DFT (PBEsol) gives Mn2FeCoAs8 (C2/m) a mixing enthalpy with respect to P2/m MnFeAs$_{4}$ and P2/m MnCoAs$_{4}$ of 1.753 meV per atom, a Poisson's ratio (Hill) of 0.207, a v$_{L}$ (polycrystal) of 6.056 km/s, a transverse elastic wave velocity in the polycrystal of 3.681 km/s and a Debye temperature Θ$_{D}$ from the average sound velocity of 490.8 K.